Compound; Space group; Theory; Remark; Mean electron effective mass [electron masses]
BaCu2SiSe2Te2; C2; r2SCAN; -; 0.49
Lu2Sn2O7 (lutetium stannate); C2/m; HSE06; -; 0.40
K2FCl; R-3m; r2SCAN; -; 0.50
ordered Hg0.25Mg0.75S0.25Te0.75; Amm2; r2SCAN; -; 0.15
Cs2NaIrCl6; P-3m1; r2SCAN; doubtful; 1.56
ordered MgSe0.5S1.5; Pm; r2SCAN+D4; -; 0.30
ordered Cd0.5Hg0.5C2N2SeS; C2; r2SCAN; -; 1.27
Lu2TeH4; R-3m; mBEEF; doubtful: the cell isn't fully relaxed; 0.61